First-principles data

Zn5O4S (I-4, #82) by r²SCAN → rigidity modulus 40 GPa, elastic modulus (E) 109 GPa